Simulation summary

compound  symmetry  method  result
Ba2Pt2Al  R-3m  r2SCAN+rVV10  Al quadrupolar coupling constant C_Q (absolute value) 9.77 MHz; frequency of the uppermost Al NQR line 2.93 MHz
CaMg4Ga2  P42/mnm  r²SCAN  shortest Mg–Ga bond length 2.78 angstrom; shortest Ca–Ga bond length 3.31 angstrom
alpha-PbNi(SeO3)2  -  r2SCAN+U  4p orbital population per Se atom (occupied states) 2.1; normalized first moment of the occupied Se 4p projected density of states about the VBM -4.91 eV; 2p orbital population per O atom (occupied states) 4.9; normalized first moment of the occupied O 2p projected density of states about the VBM -2.87 eV
Cs2HgCl2F2  I4/mmm  r2SCAN+rVV10 shifted to the HSE06 gap  energy at which direct absorption first reaches 1 per micrometre 4.88 eV; computed absorption edge offset above E_g 1.17 eV; energy at which direct absorption first reaches 10 per micrometre 5.02 eV; α_direct at λ = 589 nm 0.00 per μm; limiting efficiency of a 0.5-micrometre-thick solar cell based on the direct absorption spectrum 0.0 %
NaCeTi2O6  R32  r2SCAN+U  E above hull 0.0 meV atom⁻¹; crystallographic density D_x 5.16 g cm⁻³
HfAlSi  Cmcm  r²SCAN  shortest Al–Si bond length 2.57 angstrom; shortest Hf–Si bond length 2.68 angstrom
NaAmP2S6  P-1  r²SCAN  magnitude of the Am spin magnetic moment with spin-orbit coupling 5.68 μB; total spin magnetic moment with spin-orbit coupling 5.84 μB per formula unit
AgGaSnTe4  I-4  HSE  computed band gap 1.20 eV